{"compound": "a-InGaZnO4 obtained at a quenching rate of 3 K ps⁻¹", "system": "Ga atom (bonded to 5 O; 3.42 Å from the defect) at an O vacancy (charge +2; the missing O was bonded to 3 In and 1 Zn; nearest metals In at 2.2 Å, In at 2.3 Å, In at 2.6 Å, Zn at 2.7 Å and Ga at 3.1 Å)", "method": "r2SCAN", "remark": "not checked against measurements; a learned potential made the glass; without the cell's charged background, about 0.2 eV higher per unit of positive charge; with the core hole its sign may differ", "initial-state Ga 1s binding energy relative to the average for gallium in the defect-free film [eV]": 0.26, "initial-state Ga 1s core-level shift (CLS) from the same atom's binding energy in the pristine structure [eV]": 0.27}